Simulation summary

Compound, Space group, Case, Functional, Remark, Result
Ba3SrCa2Mg2, "Immm, orthorhombic", -, r2SCAN meta-GGA, -, electronic density of states near the Fermi level (within about 0.4 eV) 1.122 states/eV per atom; Ba3Sr3Mg2–Ba3Ca3Mg2 mixing energy (Immm endmembers as reference) -0.685 meV per atom
Pd3Ag2S, P4132, "neutral Pd-on-S antisite, 24-atom cell", DFT (PBEsol), -, electronic density of states near the Fermi level (within about 0.4 eV) 0.421 states/eV per atom
HfCo4Ag, F-43m, "Pb substituting for Ag, 1 in 4", r2SCAN meta-GGA, -, electronic density of states near the Fermi level (within about 0.4 eV) 0.834 states/eV per atom; spin polarization ratio near the Fermi energy -51.95 %; total spin moment per cell 23.9 Bohr magnetons; largest atomic spin magnetic moment 1.774 Bohr magnetons
Sr2Lu2CP2, P-6m2, under -0.75% of biaxial strain in the (0001) plane (on the ordered crystal's own axes), DFT (PBEsol), -, electronic density of states near the Fermi level (within about 0.4 eV) 0.316 states/eV per atom
TaNbCN, "P3m1, trigonal", "C-site P (PC), 1 in 9", r2SCAN meta-GGA, -, electronic density of states near the Fermi level (within about 0.4 eV) 0.493 states/eV per atom
TaN, P-62m, -, DFT-LDA, -, electronic density of states near the Fermi level (within about 0.4 eV) 0.115 states/eV per atom
Sc2PdPt8Bi, "Cm, monoclinic", close pair, HISS, -, electronic density of states near the Fermi level (within about 0.4 eV) 0.381 states/eV per atom
Sn4PbHgSe6, "C2/m, monoclinic", -, HSE06 hybrid DFT, -, electronic density of states near the Fermi level (within about 0.4 eV) 0.144 states/eV per atom
SrPd2Ga, "P6_3/mmc, hexagonal", -, r2SCAN+SOC, -, electronic density of states near the Fermi level (within about 0.4 eV) 0.434 states/eV per atom
HfTi2N3, P-1, -, DFT (PBEsol), -, electronic density of states near the Fermi level (within about 0.4 eV) 0.405 states/eV per atom
Cu2ZnGeS2Te2, "Fmm2, orthorhombic", "Ge-site Si (SiGe), 1 in 4", HSEsol, -, electronic density of states near the Fermi level (within about 0.4 eV) 0.028 states/eV per atom
Zr2Pt2SSe7, "P3m1, trigonal", "Se-site Bi (BiSe) (site 3 of 7), 1 in 21", HSE06+D3(BJ), -, electronic density of states near the Fermi level (within about 0.4 eV) 0.172 states/eV per atom
Nb17FeS18, R3m, -, GFN1-xTB (tight binding), doubtful: it relaxed to a cell whose proportions differ from the given one's by over 8%, electronic density of states near the Fermi level (within about 0.4 eV) 1.678 states/eV per atom
InSnSb, "P3m1, trigonal", "In-site Mg (MgIn), 1 in 9", r2SCAN+rVV10, -, electronic density of states near the Fermi level (within about 0.4 eV) 0.421 states/eV per atom
Ba2NiO4, "I4/mmm, tetragonal", -, r2SCAN+rVV10, -, electronic density of states near the Fermi level (within about 0.4 eV) 0.892 states/eV per atom
A15 Nb3Ir, -, -, HSE12s, -, electronic density of states near the Fermi level (within about 0.4 eV) 0.523 states/eV per atom
Sc4PdAu2Ga, "R-3m, rhombohedral", "neutral Sc-on-Pd antisite (ScPd), 32-atom cell", DFT (PBEsol), -, electronic density of states near the Fermi level (within about 0.4 eV) 0.926 states/eV per atom
Hf5ZrTi2N4, "P1, triclinic", -, BEEF-vdW, -, electronic density of states near the Fermi level (within about 0.4 eV) 0.473 states/eV per atom
HfZr2S3Te3, "P1, triclinic", "S-site P (PS) (next to 2 Hf and 1 Zr), 1 in 12", HSEsol, -, electronic density of states near the Fermi level (within about 0.4 eV) 0.110 states/eV per atom
TaV2Rh3Ni6, "C2/m, monoclinic", -, r2SCAN meta-GGA, -, electronic density of states near the Fermi level (within about 0.4 eV) 0.843 states/eV per atom; Hill-averaged shear modulus G_H 121.1 GPa; Young's modulus (Voigt–Reuss–Hill average) 313.0 GPa; VRhNi2–TaRhNi2 mixing energy (P4/mmm endmembers as reference) 9.624 meV per atom; ν (Hill average) 0.292; isotropic aggregate V_P 6.198 km s⁻¹
Nb10Se3O, "Amm2, orthorhombic", -, rVV10, -, electronic density of states near the Fermi level (within about 0.4 eV) 0.764 states/eV per atom
La2Pt4GaAl3, "P-4m2, tetragonal", "neutral interstitial H (H_i), 40-atom cell", r2SCAN meta-GGA, -, electronic density of states near the Fermi level (within about 0.4 eV) 0.623 states/eV per atom
Ag2HgGeS2Te2, "Fmm2, orthorhombic", -, DFT (PBEsol), -, electronic density of states near the Fermi level (within about 0.4 eV) 0.140 states/eV per atom
Mg5RhAg, "P4/mmm, tetragonal", "Rh-site Ni (NiRh), 1 in 4", HSE06 hybrid DFT, -, electronic density of states near the Fermi level (within about 0.4 eV) 0.366 states/eV per atom